DFT results

When Mn_3 cluster on α-cristobalite SiO2(101) with 4.9 single silanols per nm² (lowest-energy geometry found, no chemical reaction with the support) is calculated with r²SCAN+rVV10 (remark: this method missed its lab check; rests on an intact structure that is metastable against reacting with the surface), the E_b = [n E_adatom/slab − E_cluster/slab − (n − 1) E_slab]/n is 0.57 eV, the E_detach (one atom to an isolated adatom) is 1.16 eV and the E_b/n relative to isolated gas-phase atoms (positive = bound) is 1.01 eV.

When a 3-atom Co cluster on 4H-SiC(0001), with one H on each top Si atom (lowest form found, including any reaction with the surface) is calculated with rev-vdW-DF2 (remark: the same calculation in r2SCAN+rVV10 missed its lab check; it reacts with the surface, and a lower structure may well be missing), the E_b = [n E_adatom/slab − E_cluster/slab − (n − 1) E_slab]/n is 0.66 eV, the formation energy per atom relative to the bulk metal is 1.86 eV and the E_b/n relative to isolated gas-phase atoms (positive = bound) is 3.31 eV.

When Ru_3 on clean tetragonal W2N(001) (β-Mo2N structure) (lowest-energy geometry found, no chemical reaction with the support) is calculated with RPBE (remark: the same calculation in r2SCAN+rVV10 missed its lab check; rests on an intact structure that is metastable against reacting with the surface; the surface is metastable, as it has a lower form), the E_b = [n E_adatom/slab − E_cluster/slab − (n − 1) E_slab]/n is -0.12 eV, the E_detach (one atom to an isolated adatom) is 0.26 eV, the formation energy per atom relative to the bulk metal is 0.98 eV and the E_b/n relative to isolated gas-phase atoms (positive = bound) is 5.00 eV.

We ran PBEsol on a 3-atom Sb cluster on Ti(0001) (lowest form found, unreacted with the surface) (remark: the same calculation in r2SCAN+rVV10 missed its lab check; the program warned about an electronic state; the slab's magnetism may be an artefact) and found that its E_b = [n E_adatom/slab − E_cluster/slab − (n − 1) E_slab]/n is 0.00 eV, its E_detach (one atom to an isolated adatom) is 0.01 eV and its E_b/n relative to isolated gas-phase atoms (positive = bound) is 4.84 eV.

When Ag_5 cluster on the clean GaAs(110) surface (lowest-energy geometry found, no chemical reaction with the support) is calculated with r²SCAN+rVV10 (remark: this method missed its lab check; the flat form isn't level), the E_b = [n E_adatom/slab − E_cluster/slab − (n − 1) E_slab]/n is 0.50 eV, the E_detach (one atom to an isolated adatom) is 0.38 eV, the formation energy per atom relative to the bulk metal is 0.80 eV, the E_b/n relative to isolated gas-phase atoms (positive = bound) is 2.37 eV and the E_3 + E_2 − E_N (adsorbed clusters, N the total number of atoms) is 0.25 eV.

When a 4-atom Bi cluster on Si(111), with one H on each top Si atom (lowest form found, unreacted with the surface) is calculated with rev-vdW-DF2 (remark: the same calculation in r2SCAN+rVV10 missed its lab check; rests on an intact structure that is metastable against reacting with the surface), the E_b = [n E_adatom/slab − E_cluster/slab − (n − 1) E_slab]/n is 2.14 eV and the E_detach (one atom to an isolated adatom) is 3.54 eV.

We ran r²SCAN+rVV10 on an adsorbed iridium cluster of 4 atoms on single-layer WSe2 (lowest-energy geometry found, no chemical reaction with the support) (remark: this method missed its lab check) and found that its E_b = [n E_adatom/slab − E_cluster/slab − (n − 1) E_slab]/n is 1.55 eV, its E_detach (one atom to an isolated adatom) is 2.47 eV, its formation energy per atom relative to the bulk metal is 3.49 eV and its E_b/n relative to isolated gas-phase atoms (positive = bound) is 4.08 eV.

When Ru_4 cluster on the clean RuO2(110) surface (lowest-energy geometry found, no chemical reaction with the support) is calculated with PBEsol (remark: the same calculation in r2SCAN+rVV10 missed its lab check; the slab's magnetism may be an artefact), the E_b = [n E_adatom/slab − E_cluster/slab − (n − 1) E_slab]/n is 1.22 eV, the formation energy per atom relative to the bulk metal is 1.85 eV and the E_b/n relative to isolated gas-phase atoms (positive = bound) is 5.91 eV.

When Cu(111)-supported Sb2 cluster (lowest-energy geometry found, no chemical reaction with the support) is calculated with PBEsol (remark: the same calculation in r2SCAN+rVV10 missed its lab check), the E_b = [n E_adatom/slab − E_cluster/slab − (n − 1) E_slab]/n is 0.18 eV, the E_detach (one atom to an isolated adatom) is 0.36 eV and the E_b/n relative to isolated gas-phase atoms (positive = bound) is 3.68 eV.

When a 3-atom Ir cluster on bare hexagonal La2O3(0001) (lowest-energy isomer located, incl. any surface reaction) is calculated with rev-vdW-DF2 (remark: the same calculation in r2SCAN+rVV10 missed its lab check; may include a change of the surface itself; it reacts with the surface, and a lower structure may well be missing), the E_b = [n E_adatom/slab − E_cluster/slab − (n − 1) E_slab]/n is 1.58 eV, the formation energy per atom relative to the bulk metal is 2.86 eV and the E_b/n relative to isolated gas-phase atoms (positive = bound) is 4.85 eV.

When Ag_2 on NH-terminated TiN(111), NH filling every site of the next N layer (lowest-energy geometry found, no chemical reaction with the support) is calculated with r²SCAN+rVV10 (remark: this method missed its lab check; an idealized termination), the E_b = [n E_adatom/slab − E_cluster/slab − (n − 1) E_slab]/n is 0.71 eV, the E_detach (one atom to an isolated adatom) is 1.42 eV, the formation energy per atom relative to the bulk metal is 1.79 eV and the E_b/n relative to isolated gas-phase atoms (positive = bound) is 1.39 eV.

When a 1T-HfS2-monolayer-supported Ru2 cluster (lowest-energy geometry found, no chemical reaction with the support) is calculated with r²SCAN+rVV10 (remark: this method missed its lab check; a much lower form may have been missed; rests on an intact structure that is metastable against reacting with the surface), the E_b = [n E_adatom/slab − E_cluster/slab − (n − 1) E_slab]/n is -0.44 eV, the E_detach (one atom to an isolated adatom) is -0.89 eV, the formation energy per atom relative to the bulk metal is 2.58 eV and the E_b/n relative to isolated gas-phase atoms (positive = bound) is 4.09 eV.

When a supported Pt_5 cluster on Ru(0001) with a quarter-monolayer (2×2) adlayer of hcp-site O (lowest-energy geometry found, no chemical reaction with the support) is calculated with RPBE (remark: the same calculation in r2SCAN+rVV10 missed its lab check; a larger cell may hold a lower, longer shape; rests on an intact structure that is metastable against reacting with the surface), the E_b = [n E_adatom/slab − E_cluster/slab − (n − 1) E_slab]/n is 0.23 eV, the E_detach (one atom to an isolated adatom) is 0.12 eV, the formation energy per atom relative to the bulk metal is 0.68 eV, the E_b/n relative to isolated gas-phase atoms (positive = bound) is 4.15 eV and the E_3 + E_2 − E_N (adsorbed clusters, N the total number of atoms) is 0.51 eV.

When a cluster of 3 Mo atoms on Si0.5Ge0.5(100)-2×1 whose dimer atoms are all singly H-terminated (lowest-energy isomer located, incl. any surface reaction) is calculated with r²SCAN+rVV10 (remark: this method missed its lab check; an atom lies within the surface; includes the cost of raising sunken adatoms to the surface; it reacts with the surface, and a lower structure may well be missing), the E_b = [n E_adatom/slab − E_cluster/slab − (n − 1) E_slab]/n is 1.51 eV.

When a 3-atom Rh cluster on β-Si3N4(0001) with 6.0 Si-H and 6.0 NH per nm² (lowest-energy isomer located, incl. any surface reaction) is calculated with rev-vdW-DF2 (remark: the same calculation in r2SCAN+rVV10 missed its lab check; it reacts with the surface, and a lower structure may well be missing), the E_b = [n E_adatom/slab − E_cluster/slab − (n − 1) E_slab]/n is 1.05 eV, the formation energy per atom relative to the bulk metal is 1.78 eV and the E_b/n relative to isolated gas-phase atoms (positive = bound) is 4.33 eV.

When a 3-atom Rh cluster on bare Ta-terminated θ-TaN(0001) (lowest-energy geometry found, no chemical reaction with the support) is calculated with RPBE (remark: the same calculation in r2SCAN+rVV10 missed its lab check), the E_b = [n E_adatom/slab − E_cluster/slab − (n − 1) E_slab]/n is -0.11 eV, the E_detach (one atom to an isolated adatom) is -0.11 eV, the formation energy per atom relative to the bulk metal is -1.11 eV and the E_b/n relative to isolated gas-phase atoms (positive = bound) is 6.09 eV.

When a 5-atom Mo cluster on monolayer MoSe2 (lowest form found, unreacted with the surface) is calculated with PBEsol (remark: the same calculation in r2SCAN+rVV10 missed its lab check), the E_b = [n E_adatom/slab − E_cluster/slab − (n − 1) E_slab]/n is 2.92 eV, the formation energy per atom relative to the bulk metal is 2.93 eV and the E_b/n relative to isolated gas-phase atoms (positive = bound) is 4.19 eV.

We ran RPBE on Co_5 cluster on the clean NiAl(110) surface (lowest-energy geometry found, no chemical reaction with the support) (remark: the same calculation in r2SCAN+rVV10 missed its lab check) and found that its E_b = [n E_adatom/slab − E_cluster/slab − (n − 1) E_slab]/n is 0.43 eV, its E_detach (one atom to an isolated adatom) is 0.64 eV, its formation energy per atom relative to the bulk metal is 0.98 eV, its E_b/n relative to isolated gas-phase atoms (positive = bound) is 3.38 eV and its E_3 + E_2 − E_N (adsorbed clusters, N the total number of atoms) is 1.29 eV.

We ran rev-vdW-DF2 on a 2-atom Mo cluster on bare GaN(10-10) (lowest form found, unreacted with the surface) (remark: the same calculation in r2SCAN+rVV10 missed its lab check) and found that its E_b = [n E_adatom/slab − E_cluster/slab − (n − 1) E_slab]/n is 1.12 eV, its E_detach (one atom to an isolated adatom) is 2.23 eV, its formation energy per atom relative to the bulk metal is 2.30 eV and its E_b/n relative to isolated gas-phase atoms (positive = bound) is 4.46 eV.

When an adsorbed gold cluster of 6 atoms on single-layer MoS2 (lowest-energy geometry found, no chemical reaction with the support) is calculated with PBEsol (remark: the same calculation in r2SCAN+rVV10 missed its lab check), the E_b = [n E_adatom/slab − E_cluster/slab − (n − 1) E_slab]/n is 1.55 eV, the E_detach (one atom to an isolated adatom) is 2.36 eV, the formation energy per atom relative to the bulk metal is 1.20 eV, the E_b/n relative to isolated gas-phase atoms (positive = bound) is 2.54 eV, the E_4 + E_2 − E_N (adsorbed clusters, N the total number of atoms) is 1.85 eV and the E_3 + E_3 − E_N (adsorbed clusters, N the total number of atoms) is 2.61 eV.

We ran r²SCAN+rVV10 on a supported Au_4 cluster on bare WC(0001), W-terminated (lowest-energy geometry found, no chemical reaction with the support) (remark: this method missed its lab check; a larger cell may hold a lower, longer shape) and found that its E_b = [n E_adatom/slab − E_cluster/slab − (n − 1) E_slab]/n is 0.02 eV, its E_detach (one atom to an isolated adatom) is 0.12 eV, its formation energy per atom relative to the bulk metal is -0.35 eV, its E_b/n relative to isolated gas-phase atoms (positive = bound) is 4.17 eV and its E_2 + E_2 − E_N (adsorbed clusters, N the total number of atoms) is 0.22 eV.

We ran PBEsol on a 4-atom Mo cluster on bare monoclinic HfO2(-111) (lowest form found, unreacted with the surface) (remark: the same calculation in r2SCAN+rVV10 missed its lab check; rests on an intact structure that is metastable against reacting with the surface) and found that its E_b = [n E_adatom/slab − E_cluster/slab − (n − 1) E_slab]/n is 3.09 eV and its E_detach (one atom to an isolated adatom) is 4.07 eV.

When Ta(110)-supported Ni3 cluster (lowest-energy geometry found, no chemical reaction with the support) is calculated with r²SCAN+rVV10 (remark: this method missed its lab check), the E_b = [n E_adatom/slab − E_cluster/slab − (n − 1) E_slab]/n is 0.07 eV, the E_detach (one atom to an isolated adatom) is 0.13 eV, the formation energy per atom relative to the bulk metal is -0.18 eV and the E_b/n relative to isolated gas-phase atoms (positive = bound) is 5.02 eV.

We ran rev-vdW-DF2 on a 2-atom Ni cluster on hydroxylated α-Al2O3(0001), with 15.3 bridging OH per nm² (lowest form found, unreacted with the surface) (remark: the same calculation in r2SCAN+rVV10 missed its lab check) and found that its E_b = [n E_adatom/slab − E_cluster/slab − (n − 1) E_slab]/n is 0.79 eV, its E_detach (one atom to an isolated adatom) is 1.57 eV and its formation energy per atom relative to the bulk metal is 2.78 eV.